Relaxed structures from a DFT study of these cases:
- an O vacancy with added NH near the interface of SiO2 on the polar faces of 4H-SiC (model 3)
- an O vacancy near the interface of SiO2 on the polar faces of 4H-SiC (model 3)

They can include metastable forms and reference structures, such as a clean host or a free molecule. Learned potentials proposed many of the starting structures, and made any amorphous part.

A periodic cell (C91H9NO61Si119, charge +1, net moment 1 μB), relaxed in r2SCAN:
281
Lattice="11.0972 0 0 -0.4268 11.089 0 -0.2774 0.1456 26.3739" pbc="T T T"
C 4.118 4.498 0.595
C 3.269 7.487 0.578
C 0.03 0.048 0.735
C 8.025 0.786 0.659
C 5.023 1.525 0.684
C 1.957 2.172 0.729
C 10.124 3.007 0.715
C 7.128 3.762 0.667
C 1.151 5.216 0.73
C 6.306 6.707 0.746
C 5.503 9.645 0.664
C 9.292 5.963 0.779
C 0.327 8.169 0.775
C 8.502 8.98 0.803
C 2.411 10.416 0.82
Si 3.714 2.756 1.222
Si 9.758 1.261 1.264
Si 6.732 2.027 1.297
Si 0.713 3.499 1.327
Si 8.839 4.241 1.309
Si 5.844 4.981 1.293
Si 2.861 5.74 1.255
Si 8.021 7.202 1.328
Si 5.006 7.941 1.288
Si 4.188 10.885 1.271
Si -0.114 6.452 1.355
Si 2.018 8.652 1.363
Si 10.217 9.44 1.394
Si 7.166 10.184 1.357
Si 1.605 0.539 1.614
C 9.724 1.27 3.189
C 6.721 2.017 3.187
C 3.715 2.757 3.151
C 0.742 3.492 3.216
C 8.85 4.231 3.204
C 5.853 4.976 3.184
C 2.878 5.727 3.167
C -0.102 6.454 3.238
C 8.011 7.212 3.216
C 5.004 7.937 3.187
C 2.033 8.665 3.248
C 7.16 10.158 3.229
C 4.163 10.885 3.187
C 10.171 9.42 3.271
C 1.607 0.538 3.4
Si 6.295 0.294 3.839
Si 8.431 2.505 3.828
Si 5.431 3.252 3.809
Si 2.453 3.999 3.82
Si 7.569 5.471 3.828
Si 4.578 6.212 3.823
Si 6.716 8.427 3.839
Si 3.339 1.044 3.875
Si 0.301 1.789 3.9
Si 10.556 4.733 3.852
Si 1.604 6.94 3.862
Si 9.717 7.691 3.87
Si 3.738 9.165 3.851
Si 0.759 9.88 3.939
Si 8.871 10.647 3.865
C 6.296 0.287 5.732
C 8.432 2.505 5.726
C 5.436 3.25 5.71
C 2.457 3.994 5.724
C 10.568 4.733 5.745
C 7.573 5.469 5.725
C 4.581 6.21 5.72
C 6.717 8.42 5.734
C 3.734 9.166 5.747
C 3.324 1.039 5.762
C 0.315 1.782 5.778
C 1.606 6.945 5.755
C 9.714 7.688 5.761
C 0.756 9.894 5.81
C 8.864 10.64 5.757
Si 6.719 2.014 6.344
Si 5.861 4.976 6.344
Si 1.607 0.546 6.401
Si 9.708 1.277 6.38
Si 3.737 2.766 6.364
Si 0.754 3.507 6.382
Si 8.859 4.236 6.353
Si 2.884 5.714 6.371
Si -0.099 6.458 6.386
Si 8.003 7.192 6.365
Si 5.01 7.928 6.367
Si 2.037 8.662 6.406
Si 10.139 9.407 6.41
Si 7.151 10.14 6.366
Si 4.167 10.886 6.377
C 6.715 2.012 8.225
C 3.727 2.766 8.245
C 8.866 4.241 8.235
C 5.857 4.978 8.231
C 8.009 7.194 8.249
C 1.6 0.548 8.292
C 9.71 1.272 8.254
C 0.756 3.506 8.27
C 2.876 5.717 8.262
C -0.096 6.467 8.276
C 5.004 7.925 8.255
C 2.029 8.667 8.294
C 10.139 9.411 8.299
C 7.151 10.131 8.252
C 4.157 10.884 8.258
Si 7.152 3.744 8.836
Si 8.001 0.772 8.86
Si 4.998 1.528 8.87
Si 2.035 2.275 8.921
Si 10.142 2.995 8.877
Si 4.149 4.481 8.888
Si 1.176 5.23 8.917
Si 9.296 5.971 8.886
Si 6.304 6.703 8.87
Si 3.302 7.43 8.924
Si 0.325 8.186 8.949
Si 8.438 8.906 8.923
Si 5.439 9.648 8.884
Si 2.453 10.394 8.916
Si 10.559 11.137 8.931
C 7.991 0.759 10.728
C 7.155 3.748 10.699
C 6.311 6.708 10.748
C 4.986 1.529 10.751
C 2.036 2.282 10.826
C 10.141 2.984 10.755
C 4.139 4.484 10.779
C 1.167 5.233 10.816
C 9.312 5.975 10.772
C 3.29 7.427 10.831
C 8.448 8.897 10.836
C 5.433 9.641 10.768
C 2.446 10.401 10.807
C 10.549 11.144 10.837
C 0.329 8.2 10.869
Si 6.712 2.015 11.287
Si 8.872 4.24 11.322
Si 5.866 4.98 11.315
Si 1.596 0.555 11.446
Si 9.654 1.282 11.424
Si 0.729 3.508 11.426
Si 8.015 7.152 11.446
Si 5.013 7.912 11.398
Si 7.142 10.13 11.391
Si 4.16 10.887 11.394
Si 3.752 2.775 11.471
Si 2.863 5.697 11.481
Si -0.094 6.471 11.481
Si 2.041 8.696 11.497
Si 10.142 9.431 11.523
C 6.707 1.992 13.095
C 8.902 4.247 13.142
C 5.851 4.983 13.13
C 1.597 0.589 13.323
C 9.594 1.283 13.331
C 0.701 3.511 13.305
C 5.018 7.876 13.27
C 7.125 10.1 13.266
C 4.181 10.883 13.274
C 3.786 2.78 13.443
C 2.858 5.674 13.433
C -0.066 6.481 13.406
C 8.022 7.104 13.372
C 2.074 8.728 13.426
C 10.149 9.457 13.485
Si 6.31 0.331 13.777
Si 3.349 1.026 13.921
Si 0.212 1.792 13.865
Si 8.276 2.647 13.867
Si 5.639 3.296 13.897
Si 10.505 4.749 13.92
Si 7.529 5.258 13.896
Si 4.622 6.134 13.874
Si 6.728 8.343 13.856
Si 2.382 3.913 14.044
Si 1.655 7.004 14.044
Si 9.709 7.68 14.033
Si 3.846 9.163 13.969
Si 8.762 10.652 13.985
Si 0.803 10.001 14.082
C 7.153 3.72 15.117
O 6.435 0.55 15.393
O 3.423 0.857 15.543
N -0.022 1.91 15.533
O 10.179 4.814 15.545
O 4.835 5.93 15.483
H 9.688 7.657 15.515
O 6.691 8.244 15.481
O 4.222 9.159 15.597
O 8.46 10.705 15.633
O 2.058 3.64 15.672
O 1.846 7.245 15.666
O 1.008 10.27 15.729
H 10.455 1.242 15.976
H 7.159 3.713 16.203
Si 5.531 8.74 16.503
Si 7.094 11.098 16.46
Si 2.406 0.193 16.613
Si 1.039 2.694 16.583
Si 10.514 4.925 17.125
Si 4.677 6.035 17.082
Si 1.869 6.798 17.226
O 6.294 9.943 17.285
O 1.746 1.48 17.383
O 0.512 6.028 17.42
O 7.916 1.193 17.466
O 3.138 5.846 17.492
O 5.166 7.53 17.51
O 0.118 3.545 17.613
O 5.494 4.862 17.806
O 2.737 10.536 17.816
O 9.314 5.488 18.062
O 1.864 7.868 18.438
Si 7.601 1.664 18.962
O 7.036 3.175 18.996
Si 5.729 4.102 19.211
O 10.52 7.664 19.43
Si 2.594 10.537 19.432
Si 9.635 6.287 19.466
O 4.473 3.177 19.644
O 6.534 0.676 19.692
Si 0.922 8.232 19.723
O 9.001 1.606 19.775
O 1.164 9.844 19.839
O 3.842 9.618 19.927
O 8.193 6.702 20.043
O 3.08 0.94 20.073
O 6.005 5.216 20.347
O 10.443 5.197 20.375
O 5.882 7.87 20.511
Si 3.858 2.18 20.774
Si 6.779 6.559 20.798
Si 4.784 8.933 21.048
O 1.365 7.633 21.174
Si 6.287 0.597 21.307
Si 9.061 1.693 21.382
O 5.042 1.546 21.686
O 2.929 3.043 21.771
O 9.416 3.192 21.82
Si 10.362 4.497 21.826
O 5.59 10.156 21.765
O 10.139 0.665 21.998
O 7.619 1.227 21.985
O 2.794 5.695 22.095
O 3.823 8.125 22.059
Si 2.473 7.274 22.295
O 7.102 6.395 22.383
O 0.694 4.131 22.457
Si 2.295 4.25 22.627
O 9.645 5.556 22.793
O 8.732 9.638 23.246
Si 8.256 6.002 23.433
Si 9.499 11.055 23.429
O 2.015 7.591 23.86
O -0.128 11.005 24.106
O 2.698 4.192 24.215
O 8.671 7.282 24.313
Si 8.056 8.742 24.411
O 9.04 0.828 24.465
O 7.763 4.924 24.506
O 6.449 8.618 24.518
O 5.274 4.121 24.603
O 7.154 2.434 24.654
O 3.953 9.118 24.684
O 5.959 11.107 24.657
O 4.089 6.408 24.757
Si 3.171 7.73 25.037
Si 3.917 4.824 25.097
Si 7.596 0.992 25.175
Si 6.757 3.878 25.184
Si 5.383 9.677 25.177
Si 0.806 0.385 25.551
O 1.372 1.958 25.701
O 8.538 9.442 25.783
O 1.753 10.569 25.784
H 4.754 1.653 25.959
H 9.879 3.177 25.99
H 0.821 5.354 26.004
H 6.047 6.852 26.025
H 9.048 6.125 26.064
H 0.046 8.325 26.05

A periodic cell (C91H9NO61Si119, charge +1, net moment 1 μB), relaxed in r2SCAN:
281
Lattice="11.0972 0 0 -0.4268 11.089 0 -0.2774 0.1456 26.3739" pbc="T T T"
C 4.129 4.493 0.602
C 3.279 7.479 0.585
C 0.043 0.047 0.735
C 8.036 0.783 0.662
C 5.034 1.52 0.69
C 1.965 2.179 0.742
C 10.134 3.006 0.719
C 7.138 3.758 0.672
C 1.161 5.215 0.736
C 5.513 9.64 0.668
C 9.303 5.959 0.784
C 6.318 6.703 0.751
C 0.338 8.165 0.781
C 8.514 8.98 0.81
C 2.418 10.404 0.828
Si 3.721 2.747 1.222
Si 9.776 1.256 1.259
Si 6.742 2.02 1.298
Si 0.732 3.491 1.323
Si 8.853 4.235 1.309
Si 5.855 4.976 1.296
Si 2.871 5.733 1.257
Si 8.035 7.198 1.327
Si 5.018 7.935 1.29
Si 4.193 10.878 1.268
Si -0.099 6.449 1.355
Si 2.034 8.651 1.362
Si 10.234 9.44 1.391
Si 7.178 10.179 1.358
Si 1.629 0.537 1.606
C 9.736 1.266 3.191
C 6.734 2.012 3.192
C 3.73 2.752 3.157
C 0.754 3.489 3.221
C 8.861 4.227 3.208
C 5.866 4.972 3.189
C 2.891 5.721 3.173
C -0.09 6.449 3.243
C 8.023 7.207 3.219
C 5.017 7.932 3.192
C 7.171 10.154 3.234
C 4.175 10.879 3.189
C 2.046 8.656 3.253
C 10.183 9.416 3.273
C 1.621 0.534 3.399
Si 6.308 0.288 3.836
Si 8.446 2.499 3.824
Si 5.444 3.246 3.808
Si 2.466 3.991 3.816
Si 10.572 4.726 3.848
Si 7.584 5.466 3.825
Si 4.591 6.206 3.821
Si 6.731 8.422 3.836
Si 3.75 9.159 3.849
Si 3.352 1.038 3.87
Si 0.318 1.783 3.892
Si 1.617 6.934 3.86
Si 9.733 7.685 3.864
Si 0.775 9.876 3.93
Si 8.886 10.643 3.859
C 6.311 0.282 5.737
C 8.446 2.499 5.732
C 5.452 3.244 5.715
C 2.472 3.987 5.728
C 7.587 5.463 5.729
C 4.595 6.204 5.725
C 6.732 8.414 5.737
C 3.341 1.033 5.762
C 0.33 1.775 5.778
C 10.581 4.726 5.75
C 1.619 6.938 5.76
C 9.728 7.68 5.762
C 3.749 9.162 5.751
C 0.77 9.888 5.809
C 8.879 10.634 5.758
Si 6.733 2.011 6.339
Si 8.872 4.231 6.348
Si 5.875 4.972 6.34
Si 1.624 0.541 6.386
Si 9.723 1.271 6.372
Si 3.752 2.76 6.359
Si 0.767 3.5 6.373
Si 2.895 5.708 6.365
Si -0.088 6.45 6.38
Si 8.019 7.186 6.359
Si 5.024 7.924 6.36
Si 2.05 8.657 6.398
Si 10.153 9.398 6.396
Si 7.167 10.134 6.359
Si 4.183 10.883 6.373
C 6.732 2.007 8.232
C 8.88 4.233 8.242
C 5.873 4.971 8.237
C 1.623 0.54 8.285
C 9.728 1.262 8.26
C 3.747 2.756 8.252
C 0.773 3.497 8.272
C 2.891 5.709 8.263
C -0.083 6.456 8.282
C 8.027 7.184 8.255
C 5.021 7.92 8.255
C 2.046 8.66 8.294
C 10.156 9.396 8.292
C 7.168 10.123 8.255
C 4.178 10.881 8.264
Si 8.012 0.764 8.849
Si 7.164 3.74 8.833
Si 5.02 1.524 8.87
Si 2.053 2.267 8.909
Si 10.158 2.991 8.863
Si 4.161 4.476 8.879
Si 1.19 5.223 8.907
Si 9.309 5.96 8.884
Si 6.318 6.701 8.862
Si 3.318 7.424 8.912
Si 0.342 8.175 8.937
Si 8.455 8.898 8.912
Si 5.456 9.642 8.878
Si 2.474 10.387 8.904
Si -0.511 11.118 8.897
C 8.007 0.752 10.734
C 7.165 3.745 10.713
C 6.325 6.707 10.744
C 5.016 1.527 10.777
C 2.057 2.273 10.829
C 10.155 2.975 10.758
C 4.149 4.478 10.775
C 1.181 5.223 10.818
C 9.325 5.959 10.796
C 3.308 7.421 10.825
C 8.466 8.886 10.837
C 5.453 9.637 10.769
C 2.476 10.393 10.802
C -0.501 11.109 10.805
C 0.349 8.182 10.867
Si 9.714 1.231 11.324
Si 6.736 2.016 11.292
Si 8.878 4.228 11.316
Si 5.867 4.988 11.3
Si 1.632 0.539 11.424
Si 0.751 3.498 11.411
Si 8.025 7.144 11.445
Si 5.028 7.908 11.39
Si 7.161 10.113 11.387
Si 4.187 10.878 11.392
Si 3.772 2.774 11.469
Si 2.878 5.694 11.467
Si -0.072 6.457 11.482
Si 2.063 8.686 11.48
Si 10.165 9.405 11.505
C 5.837 5.008 13.112
C 9.703 1.19 13.238
C 6.765 2.016 13.175
C 8.884 4.205 13.21
C 1.642 0.567 13.312
C 0.723 3.515 13.311
C 5.028 7.883 13.267
C 7.147 10.089 13.27
C 4.211 10.89 13.276
C 2.863 5.68 13.418
C -0.056 6.464 13.417
C 8.031 7.085 13.38
C 2.094 8.726 13.408
Si 8.476 2.474 13.517
C 3.819 2.781 13.454
C 10.172 9.428 13.474
Si 6.336 0.307 13.805
Si 0.29 1.755 13.829
Si 3.384 1.023 13.928
Si 5.646 3.353 13.921
Si 10.524 4.739 13.943
Si 7.488 5.271 13.911
Si 4.609 6.156 13.877
Si 6.735 8.328 13.865
Si 2.42 3.929 14.047
Si 1.671 7.008 14.038
Si 9.722 7.661 14.036
Si 3.862 9.169 13.963
Si 8.793 10.601 13.985
Si 0.821 9.977 14.062
C 6.865 4.039 15.308
O 6.454 0.548 15.412
N -0.042 2.061 15.459
O 4.749 5.979 15.502
H 9.694 7.652 15.517
O 6.683 8.216 15.49
O 3.421 0.848 15.551
O 10.139 4.782 15.552
O 1.884 7.299 15.649
O 4.238 9.193 15.588
O 8.477 10.697 15.615
H 7.623 3.321 15.668
O 2.125 3.701 15.683
O 0.99 10.264 15.705
H 6.434 4.449 16.209
Si 1.058 2.758 16.549
Si 5.532 8.753 16.506
Si 7.132 11.098 16.47
Si 2.378 0.182 16.597
Si 10.499 4.964 17.127
Si 4.584 6.087 17.108
Si 1.813 6.865 17.212
O 1.651 1.464 17.302
O 0.407 6.169 17.307
O 6.331 9.934 17.284
O 7.928 1.204 17.467
O 3.048 5.88 17.514
O 5.1 7.574 17.52
O 0.206 3.64 17.605
O 2.68 10.552 17.826
O 5.394 4.93 17.863
O 9.298 5.466 18.087
O 1.809 7.908 18.442
O 6.979 3.195 18.933
Si 7.58 1.696 18.955
Si 5.683 4.115 19.232
Si 2.554 10.542 19.448
Si 9.609 6.273 19.496
O 10.489 7.653 19.459
O 6.518 0.701 19.681
O 4.436 3.179 19.654
O 8.969 1.673 19.785
Si 0.885 8.241 19.752
O 3.812 9.627 19.924
O 1.127 9.853 19.869
O 3.037 0.953 20.068
O 8.161 6.684 20.051
O 5.992 5.193 20.39
O 10.428 5.179 20.385
O 5.846 7.853 20.502
Si 3.824 2.18 20.787
Si 6.752 6.553 20.823
Si 4.761 8.932 21.041
O 1.347 7.631 21.187
Si 6.269 0.6 21.297
Si 9.037 1.708 21.397
O 5.009 1.53 21.679
O 5.586 10.153 21.737
O 2.903 3.043 21.785
O 9.399 3.198 21.862
Si 10.349 4.499 21.85
O 10.113 0.662 21.986
O 7.589 1.239 21.981
O 2.78 5.696 22.099
O 3.8 8.134 22.055
Si 2.459 7.274 22.311
O 7.085 6.415 22.404
O 0.681 4.142 22.482
Si 2.283 4.255 22.648
O 9.63 5.584 22.784
O 8.748 9.634 23.248
Si 8.246 6.012 23.448
Si 9.505 11.059 23.43
O 2.012 7.59 23.873
O -0.121 11.027 24.096
O 2.701 4.196 24.226
O 8.669 7.284 24.332
Si 8.062 8.749 24.419
O 9.033 0.829 24.454
O 7.767 4.916 24.505
O 6.456 8.623 24.514
O 5.279 4.123 24.605
O 7.151 2.429 24.657
O 3.961 9.111 24.684
O 5.958 11.106 24.659
O 4.089 6.406 24.755
Si 3.924 4.824 25.109
Si 3.174 7.729 25.051
Si 7.597 0.989 25.18
Si 6.759 3.873 25.192
Si 5.387 9.675 25.184
Si 0.828 0.388 25.549
O 1.371 1.961 25.696
O 8.542 9.452 25.787
O 1.749 10.539 25.778
H 4.764 1.648 25.964
H 9.89 3.176 25.994
H 0.832 5.354 26.01
H 6.057 6.847 26.029
H 9.064 6.119 26.07
H 0.061 8.321 26.057

A periodic cell (C91H9NO61Si119, charge +2), relaxed in r2SCAN:
281
Lattice="11.0972 0 0 -0.4268 11.089 0 -0.2774 0.1456 26.3739" pbc="T T T"
C 4.12 4.5 0.591
C 3.27 7.49 0.575
C 0.029 0.047 0.731
C 8.025 0.786 0.655
C 5.024 1.527 0.679
C 1.96 2.166 0.718
C 10.126 3.006 0.711
C 7.129 3.762 0.663
C 1.153 5.214 0.725
C 6.306 6.708 0.742
C 5.504 9.646 0.661
C 9.293 5.963 0.775
C 0.327 8.169 0.769
C 8.502 8.979 0.795
C 2.413 10.421 0.811
Si 3.717 2.761 1.218
Si 9.753 1.261 1.261
Si 6.733 2.029 1.291
Si 0.709 3.502 1.325
Si 8.837 4.242 1.304
Si 5.844 4.982 1.288
Si 2.862 5.743 1.252
Si 8.019 7.202 1.324
Si 5.006 7.943 1.284
Si 4.191 10.887 1.268
Si -0.115 6.453 1.351
Si 2.016 8.651 1.36
Si 10.214 9.44 1.39
Si 7.164 10.185 1.352
Si 1.597 0.538 1.614
C 3.716 2.757 3.147
C 9.724 1.27 3.186
C 6.721 2.016 3.184
C 0.745 3.491 3.212
C 8.851 4.231 3.2
C 5.854 4.977 3.181
C 2.88 5.729 3.165
C -0.101 6.454 3.235
C 8.012 7.211 3.213
C 5.005 7.937 3.184
C 2.034 8.667 3.244
C 7.161 10.157 3.226
C 4.164 10.885 3.185
C 10.171 9.42 3.268
C 1.608 0.538 3.398
Si 6.295 0.295 3.836
Si 8.43 2.506 3.825
Si 5.432 3.253 3.806
Si 2.455 4 3.818
Si 10.556 4.734 3.849
Si 7.569 5.472 3.825
Si 4.579 6.213 3.82
Si 6.716 8.428 3.837
Si 3.739 9.166 3.848
Si 3.34 1.045 3.873
Si 0.3 1.79 3.898
Si 1.604 6.94 3.86
Si 9.716 7.691 3.868
Si 0.758 9.881 3.938
Si 8.87 10.648 3.863
C 6.297 0.286 5.73
C 8.433 2.505 5.724
C 5.437 3.249 5.707
C 2.458 3.994 5.722
C 10.569 4.732 5.742
C 7.574 5.468 5.723
C 4.583 6.209 5.718
C 6.718 8.419 5.732
C 3.736 9.166 5.745
C 3.325 1.039 5.76
C 0.316 1.782 5.776
C 1.607 6.945 5.752
C 9.716 7.687 5.759
C 0.756 9.894 5.809
C 8.865 10.639 5.755
Si 6.72 2.013 6.342
Si 5.863 4.975 6.343
Si 1.609 0.546 6.4
Si 9.71 1.276 6.379
Si 3.739 2.765 6.363
Si 0.756 3.507 6.381
Si 8.861 4.235 6.351
Si 2.886 5.713 6.37
Si -0.097 6.457 6.385
Si 8.005 7.192 6.364
Si 5.011 7.927 6.365
Si 2.04 8.661 6.405
Si 10.141 9.406 6.409
Si 7.153 10.139 6.365
Si 4.169 10.885 6.375
C 6.715 2.012 8.223
C 3.728 2.766 8.244
C 8.867 4.241 8.233
C 5.858 4.978 8.229
C 8.009 7.194 8.249
C 1.6 0.548 8.292
C 9.711 1.272 8.254
C 0.756 3.507 8.269
C 2.877 5.717 8.261
C -0.095 6.467 8.275
C 5.005 7.925 8.254
C 2.03 8.668 8.293
C 10.14 9.41 8.299
C 7.151 10.13 8.252
C 4.158 10.884 8.257
Si 7.153 3.743 8.836
Si 8.003 0.77 8.861
Si 5 1.526 8.87
Si 2.037 2.274 8.922
Si 10.144 2.994 8.878
Si 4.151 4.479 8.889
Si 1.178 5.229 8.918
Si 9.298 5.97 8.887
Si 6.305 6.703 8.871
Si 3.304 7.429 8.924
Si 8.44 8.905 8.925
Si 5.44 9.646 8.885
Si 2.455 10.393 8.917
Si 10.561 11.135 8.933
Si 0.327 8.185 8.951
C 7.991 0.759 10.729
C 7.155 3.748 10.698
C 6.311 6.709 10.748
C 4.985 1.529 10.751
C 2.036 2.283 10.826
C 10.14 2.983 10.755
C 4.138 4.485 10.779
C 1.167 5.234 10.817
C 9.312 5.976 10.773
C 3.289 7.428 10.831
C 8.448 8.897 10.837
C 5.432 9.641 10.768
C 2.446 10.402 10.806
C 10.549 11.145 10.838
C 0.329 8.201 10.869
Si 6.71 2.018 11.29
Si 8.869 4.242 11.324
Si 5.864 4.983 11.317
Si 9.652 1.283 11.43
Si 0.727 3.51 11.431
Si 5.01 7.914 11.402
Si 7.139 10.131 11.396
Si 4.159 10.889 11.398
Si 1.594 0.558 11.451
Si 3.751 2.777 11.476
Si 2.862 5.7 11.486
Si -0.095 6.472 11.488
Si 8.013 7.154 11.452
Si 2.039 8.699 11.501
Si 10.14 9.432 11.529
C 6.708 1.991 13.096
C 8.903 4.244 13.143
C 5.852 4.982 13.13
C 1.597 0.59 13.325
C 9.593 1.281 13.333
C 0.701 3.511 13.306
C 5.018 7.874 13.271
C 7.125 10.097 13.268
C 4.181 10.883 13.275
C 3.788 2.78 13.443
C 2.858 5.673 13.432
C -0.064 6.48 13.41
C 8.024 7.102 13.375
C 2.074 8.73 13.425
C 10.15 9.456 13.486
Si 6.309 0.33 13.785
Si 3.347 1.027 13.928
Si 0.21 1.794 13.874
Si 8.272 2.65 13.876
Si 5.638 3.298 13.903
Si 10.502 4.75 13.929
Si 7.527 5.258 13.904
Si 4.621 6.134 13.882
Si 6.726 8.342 13.864
Si 9.708 7.681 14.042
Si 3.845 9.164 13.975
Si 8.76 10.652 13.994
Si 2.381 3.915 14.05
Si 1.658 7.008 14.051
Si 0.802 10.004 14.09
C 7.15 3.723 15.122
O 6.44 0.552 15.396
O 3.424 0.856 15.546
N -0.023 1.914 15.54
O 10.164 4.806 15.547
O 4.834 5.923 15.486
H 9.687 7.659 15.522
O 6.688 8.239 15.486
O 4.224 9.163 15.597
O 8.459 10.701 15.636
O 2.061 3.64 15.672
O 1.863 7.258 15.665
O 1.009 10.273 15.731
H 10.457 1.247 15.988
H 7.155 3.717 16.207
Si 5.528 8.738 16.511
Si 7.095 11.097 16.469
Si 2.408 0.194 16.621
Si 1.042 2.699 16.591
Si 10.508 4.929 17.128
Si 4.669 6.03 17.089
Si 1.867 6.802 17.227
O 6.293 9.941 17.288
O 1.749 1.483 17.385
O 0.498 6.048 17.386
O 7.921 1.193 17.468
O 3.128 5.838 17.487
O 5.154 7.528 17.511
O 0.127 3.557 17.616
O 5.489 4.859 17.809
O 2.736 10.533 17.819
O 9.31 5.487 18.065
O 1.863 7.864 18.442
Si 7.602 1.666 18.966
O 7.035 3.174 18.991
Si 5.726 4.099 19.216
O 10.518 7.661 19.429
Si 2.592 10.534 19.438
Si 9.631 6.286 19.472
O 4.472 3.172 19.644
O 6.538 0.674 19.693
Si 0.918 8.231 19.725
O 9.003 1.614 19.776
O 1.161 9.842 19.84
O 3.841 9.614 19.929
O 8.189 6.7 20.047
O 3.078 0.937 20.076
O 6.003 5.211 20.351
O 10.441 5.194 20.374
O 5.876 7.865 20.514
Si 3.859 2.176 20.777
Si 6.775 6.556 20.801
Si 4.781 8.931 21.051
O 1.36 7.631 21.176
Si 6.289 0.593 21.308
Si 9.061 1.696 21.383
O 5.044 1.543 21.687
O 2.933 3.04 21.776
O 9.411 3.194 21.829
Si 10.362 4.495 21.826
O 5.591 10.153 21.768
O 10.143 0.668 21.997
O 7.622 1.221 21.988
O 2.794 5.694 22.097
O 3.819 8.126 22.065
Si 2.47 7.272 22.292
O 7.101 6.394 22.387
O 0.693 4.127 22.458
Si 2.294 4.248 22.623
O 9.65 5.561 22.794
O 8.73 9.637 23.242
Si 8.26 6.002 23.43
Si 9.499 11.053 23.421
O 2.012 7.588 23.861
O -0.127 10.996 24.103
O 2.696 4.193 24.216
O 8.671 7.28 24.318
Si 8.055 8.739 24.405
O 9.047 0.824 24.469
O 7.771 4.925 24.509
O 6.448 8.617 24.521
O 5.276 4.121 24.601
O 7.157 2.434 24.652
O 3.949 9.123 24.686
O 5.959 11.109 24.656
O 4.094 6.41 24.759
Si 3.171 7.73 25.028
Si 3.918 4.825 25.087
Si 7.599 0.992 25.166
Si 6.76 3.879 25.175
Si 5.382 9.679 25.169
Si 0.799 0.381 25.543
O 1.379 1.954 25.703
O 8.539 9.44 25.78
O 1.76 10.583 25.786
H 4.755 1.654 25.953
H 9.88 3.177 25.986
H 0.824 5.351 25.999
H 6.048 6.853 26.021
H 0.045 8.324 26.045
H 9.047 6.126 26.059
